Simulation summary

Within DFT-PBEsol, iron(III) tantalate (FeTaO4) (space group F222) is found to have a mean atomic volume of 12.2 Å3/atom. GaAlN2 (space group P-6m2) was studied in DFT (r2SCAN), where its mean atomic volume equals 10.4 Å3/atom.